{"compound": "beta-Ga2O3 (C2/m) containing 1.6×10²¹ tin atoms per cubic centimeter in place of 4.17% of its gallium atoms", "system": "neutral dopants periodically arranged on Cs sites with 6-fold oxygen coordination, undoped lattice constants from r2SCAN, SOC omitted", "method": "TASK on r2SCAN geometries", "remark": "not checked against measurements; the Fermi level is uncertain", "Fermi level position with respect to the conduction band edge (EF − Ec) [eV]": 1.253}
{"compound": "Zr-doped InGaZnO4 (R3m, 25% of Zn sites substituted, 3.1×10²¹ cm⁻³)", "system": "crystalline, separate Ga and Zn layers, periodic dopants (q = 0), undoped r2SCAN cell, w/o SOC", "method": "HSE06 on r2SCAN geometries", "remark": "not checked against measurements", "EF relative to the CB edge (undoped host, equal number of excess electrons, jellium countercharge) [eV]": 2.959}
{"compound": "InAs (F-43m) with Te on 3.12% of the As sites (5.6×10²⁰ cm⁻³)", "system": "periodic array of neutral dopants, at the undoped r2SCAN+rVV10 lattice, no spin-orbit coupling", "method": "TASK on r2SCAN geometries", "remark": "not checked against measurements", "Fermi level position above the conduction band edge of the undoped host in the rigid-band approximation (RBA) at the same electron count [eV]": 1.256, "g(EF) of the undoped host in the rigid-band model at equal electron concentration [per eV per cm³]": 3.1e+21}
{"compound": "ZnO (P63mc) with Br on 2.78% of the O sites (1.2×10²¹ cm⁻³)", "system": "periodic array of neutral dopants, at the undoped r2SCAN lattice, no spin-orbit coupling", "method": "HSE06 on r2SCAN geometries", "remark": "not checked against measurements", "EF relative to the CB edge (undoped host, equal number of excess electrons, jellium countercharge) [eV]": 1.214}
{"compound": "Sb-substituted ZnO (P63mc, Zn-site dopant fraction 2.08%, dopant density 8.8×10²⁰ cm⁻³)", "system": "neutral impurities periodically arranged on sites of 3m symmetry, undoped crystal's r2SCAN cell dimensions, no spin-orbit interaction", "method": "TASK on r2SCAN geometries", "remark": "not checked against measurements; another form is close in energy, and other methods may prefer it", "Fermi level position with respect to the conduction band edge (EF − Ec) [eV]": 0.774}
{"compound": "Ge (Fd-3m) with Sb on 3.12% of the Ge sites (1.4×10²¹ cm⁻³)", "system": "periodic array of neutral dopants, at the undoped r2SCAN lattice, no spin-orbit coupling, conduction band edge taken at L", "method": "TASK on r2SCAN geometries", "remark": "not checked against measurements; the sampled k-points may miss some valleys", "EF relative to the CB edge (undoped host, equal number of excess electrons, jellium countercharge) [eV]": 0.553}
{"compound": "ZnO (P63mc) with La on 6.25% of the Zn sites (2.6×10²¹ cm⁻³)", "system": "periodic array of neutral dopants, at the undoped r2SCAN lattice, no spin-orbit coupling", "method": "r²SCAN", "remark": "not checked against measurements", "EF relative to the CB edge (undoped host, equal number of excess electrons, jellium countercharge) [eV]": 1.785}
{"compound": "Ia-3 In2O3 with 9.5×10²⁰ Zr atoms/cm³ occupying 3.12% of the In positions", "system": "ordered array of neutral impurities, 6 nearest-neighbor O, pure host's r2SCAN lattice, local symmetry 2, spin-orbit coupling neglected", "method": "LAK on r2SCAN geometries", "remark": "not checked against measurements; another form is close in energy, and other methods may prefer it", "EF relative to the CB edge (undoped host, equal number of excess electrons, jellium countercharge) [eV]": 1.174}
{"compound": "heavily doped Ge (Fd-3m) with As substituting for 1.56% of the host atoms (6.8×10²⁰ cm⁻³)", "system": "neutral dopants on a regular lattice, r2SCAN cell of the dopant-free crystal, SOC off, L valley used for the CBM", "method": "r²SCAN", "remark": "not checked against measurements; the sampled k-points may miss some valleys", "Fermi level position with respect to the conduction band edge (EF − Ec) [eV]": 0.378}
{"compound": "β-Ga2O3 (C2/m) with Ti on 4.17% of the Ga sites (1.6×10²¹ cm⁻³)", "system": "periodic array of neutral dopants, site beside 6 O, at the undoped r2SCAN lattice, site symmetry m, no spin-orbit coupling", "method": "r²SCAN", "remark": "not checked against measurements; dopant states pin the Fermi level, so the carrier count is an estimate", "Fermi level position with respect to the conduction band edge (EF − Ec) [eV]": 0.264}
{"compound": "heavily arsenic-doped 3C-SiC (F-43m) with 0.926% silicon-site substitution (4.5×10²⁰ cm⁻³)", "system": "periodic neutral impurities, r2SCAN lattice of the undoped host, spin-orbit coupling neglected", "method": "LAK on r2SCAN geometries", "remark": "not checked against measurements", "EF relative to the CB edge (undoped host, equal number of excess electrons, jellium countercharge) [eV]": 0.296}
{"compound": "Ti-doped InGaZnO4 (R3m, 11.1% of Ga sites substituted, 1.4×10²¹ cm⁻³)", "system": "crystalline, separate Ga and Zn layers, periodic dopants (q = 0), undoped r2SCAN cell, w/o SOC", "method": "TASK on r2SCAN geometries", "remark": "not checked against measurements; dopant states pin the Fermi level, so the carrier count is an estimate", "Fermi level position above the conduction band edge of the undoped host in the rigid-band approximation (RBA) at the same electron count [eV]": 1.112, "g(EF) of the undoped host in the rigid-band model at equal electron concentration [per eV per cm³]": 1.9e+21}